Crystal  Symmetry  Case  Theory  Remark  Result
caesium hexafluoroiridate(IV) (Cs₂IrF₆)  #225  neutral cesium vacancy, supercell of 36 atoms  LDA  -  density of states N(E) averaged over approximately EF ± 0.4 eV 0.600 states/eV per atom; spin polarisation of the electronic states near the Fermi level -59.60 %; total spin magnetic moment of the cell 4.998 Bohr magnetons; maximum site-projected spin moment 0.785 Bohr magnetons
Mg6Sn2O  P-3m1  -  PBEsol  -  density of states N(E) averaged over approximately EF ± 0.4 eV 0.271 states/eV per atom; polycrystalline shear modulus in the Voigt-Reuss-Hill approximation 26.08 GPa; Young's modulus (Voigt–Reuss–Hill average) 67.94 GPa; elastic tensor component C11 103.0 GPa; elastic tensor component C12 35.48 GPa; elastic tensor component C13 36.22 GPa
InAlTe3  R3m  -  rVV10  doubtful: the result may have an error that comes from the set-up or the analysis  density of states N(E) averaged over approximately EF ± 0.4 eV 0.353 states/eV per atom
Ti2Al2Hf2C5  R-3m  neutral Hf vacancy, 33-atom cell  HLE17  doubtful: the average over energy may be far from the value at the Fermi level itself, and can even change the other way  density of states N(E) averaged over approximately EF ± 0.4 eV 0.222 states/eV per atom
Zn₃La₂Mg₃  #160  -  HSEsol  -  density of states N(E) averaged over approximately EF ± 0.4 eV 0.354 states/eV per atom
WTi  #59  -  HSE06  -  density of states N(E) averaged over approximately EF ± 0.4 eV 0.833 states/eV per atom
Zn₄Mg₄Ba₃  #121  substitutional lanthanum impurity at the barium site, substituted fraction x = 1/9  r²SCAN+SOC  -  density of states N(E) averaged over approximately EF ± 0.4 eV 0.770 states/eV per atom
La₈GeTe₄S₃  #166  neutral lanthanum vacancy (next to 3 S and 3 Te), supercell of 32 atoms  PBEsol  -  density of states N(E) averaged over approximately EF ± 0.4 eV 0.448 states/eV per atom
Ta3NbW4  Pmmm  neutral Ta vacancy (site 1 of 2), 32-atom cell  HSE06  -  density of states N(E) averaged over approximately EF ± 0.4 eV 0.657 states/eV per atom
Al₄Pd₄Ca₃  #121  substitutional nickel impurity at the palladium site, substituted fraction x = 1/12  HSE06  -  density of states N(E) averaged over approximately EF ± 0.4 eV 0.409 states/eV per atom
Al₂AgCo  #164  substitutional tin impurity at the aluminum site, substituted fraction x = 1/18  r²SCAN  -  density of states N(E) averaged over approximately EF ± 0.4 eV 0.342 states/eV per atom; spin polarisation of the electronic states near the Fermi level -25.27 %; total spin magnetic moment of the cell 10.1 Bohr magnetons; maximum site-projected spin moment 1.308 Bohr magnetons
Ti5Co4Pd  P4/mmm  neutral Ti vacancy (site 3 of 3), 40-atom cell  PBEsol  -  density of states N(E) averaged over approximately EF ± 0.4 eV 1.108 states/eV per atom; spin polarisation of the electronic states near the Fermi level 11.40 %; maximum site-projected spin moment 0.719 Bohr magnetons
Hf₂Te₃  #148  neutral hafnium vacancy (7-fold site), supercell of 30 atoms  PBEsol  -  density of states N(E) averaged over approximately EF ± 0.4 eV 0.414 states/eV per atom
Cu₃BaS₃  #223  neutral sulfur vacancy, supercell of 28 atoms  PBEsol  -  density of states N(E) averaged over approximately EF ± 0.4 eV 0.360 states/eV per atom
PtRh₂  #164  substitutional aluminum impurity at the platinum site, substituted fraction x = 1/9  HSE06  -  density of states N(E) averaged over approximately EF ± 0.4 eV 0.899 states/eV per atom
TaHfC₂  #166  neutral hafnium vacancy, supercell of 28 atoms  r²SCAN  -  density of states N(E) averaged over approximately EF ± 0.4 eV 0.184 states/eV per atom
Sr4Zn2AlSi5  P-6m2  Ag substituting for Zn, 1 in 6  r²SCAN+SOC  doubtful: the cells may differ in a second way, such as a distortion that only some of them made, so their differences needn't come from the stated change  density of states N(E) averaged over approximately EF ± 0.4 eV 0.353 states/eV per atom
ZrZnGa2  P4/mmm  -  PBEsol  -  density of states N(E) averaged over approximately EF ± 0.4 eV 0.273 states/eV per atom
dichromium boride (Cr₂B)  #140  substitutional antimony impurity at the chromium site, substituted fraction x = 1/16  r²SCAN  -  density of states N(E) averaged over approximately EF ± 0.4 eV 0.732 states/eV per atom
B2 ruthenium monoaluminide  -  substitutional tantalum impurity at the ruthenium site, substituted fraction x = 1/16  HSE06  -  density of states N(E) averaged over approximately EF ± 0.4 eV 0.393 states/eV per atom
Zn₂Pt₂La  #10  substitutional silver impurity at the zinc site, substituted fraction x = 1/12  mBEEF  -  density of states N(E) averaged over approximately EF ± 0.4 eV 0.446 states/eV per atom
PdCoLa₂C  #123  -  HSE06  -  density of states N(E) averaged over approximately EF ± 0.4 eV 0.386 states/eV per atom; polycrystalline shear modulus in the Voigt-Reuss-Hill approximation 37.63 GPa; Young's modulus (Voigt–Reuss–Hill average) 100.5 GPa; elastic tensor component C11 183.1 GPa; elastic tensor component C12 62.02 GPa; elastic tensor component C13 32.18 GPa
Sn₂ScBa₃O₉  #164  -  r²SCAN+D3(BJ)-ATM  -  density of states N(E) averaged over approximately EF ± 0.4 eV 0.615 states/eV per atom
Ga₂ZnTi₅  #12  substitutional mercury impurity at the zinc site, substituted fraction x = 1/4  PBEsol  -  density of states N(E) averaged over approximately EF ± 0.4 eV 0.968 states/eV per atom
D022 NbAl3  I4/mmm  Rh substituting for Al (site 2 of 2), 1 in 27  r²SCAN+SOC  -  density of states N(E) averaged over approximately EF ± 0.4 eV 0.338 states/eV per atom
AgFr₂F₆  #225  substitutional copper impurity at the silver site, substituted fraction x = 1/4  PBEsol  doubtful: the run may have ended in a false, metastable or unconverged electronic or spin state  density of states N(E) averaged over approximately EF ± 0.4 eV 0.330 states/eV per atom; spin polarisation of the electronic states near the Fermi level 19.36 %; total spin magnetic moment of the cell 1.063 Bohr magnetons; maximum site-projected spin moment 0.764 Bohr magnetons
Cu₂Au₇  #189  substitutional lithium impurity at the gold site (12-fold site), substituted fraction x = 1/21  r²SCAN+rVV10  doubtful  density of states N(E) averaged over approximately EF ± 0.4 eV 0.286 states/eV per atom
PtPd₈Te₆  #1  distant dopant pair  HISS  -  density of states N(E) averaged over approximately EF ± 0.4 eV 0.411 states/eV per atom
Al₃Ru₆TaTi₂  #164  -  vdW-DF2  -  density of states N(E) averaged over approximately EF ± 0.4 eV 0.706 states/eV per atom
Sr2IrAuIn4  Amm2  neutral Ir vacancy, 32-atom cell  PBEsol  -  density of states N(E) averaged over approximately EF ± 0.4 eV 0.466 states/eV per atom
Ni₂Pt₃Fe₇  #10  neutral oxygen interstitial defect, supercell of 24 atoms  WC  -  density of states N(E) averaged over approximately EF ± 0.4 eV 0.814 states/eV per atom; spin polarisation of the electronic states near the Fermi level -33.63 %; total spin magnetic moment of the cell 43.8 Bohr magnetons; maximum site-projected spin moment 2.823 Bohr magnetons
In₂Ag₆Au₃  #12  -  r²SCAN  -  density of states N(E) averaged over approximately EF ± 0.4 eV 0.264 states/eV per atom